Simulation summary

We ran r²SCAN on TiWSi2O8 in Pmm2 (2 + 2 superlattice) and found that its density of states within about 0.4 eV of the Fermi level is 0.267 states/eV per atom, its spin polarisation near the Fermi level is 37.53 % and its largest spin moment on one atom is 0.542 μB.